Simulation summary

[PBEsol on HSE06 geometries] rutile germanium oxide [P42/mnm], substitutional nickel on the germanium site, charge -1, spin 1/2, about D2h symmetry, nucleus: Ge with 6 O at 1.87 to 1.94 Å, 3.4 Å from the atom with the most spin, mean of 4 alike: ⁷³Ge quadrupolar coupling constant = 13.4 MHz, spin density integrated over the atom's Voronoi cell = 0.001 electrons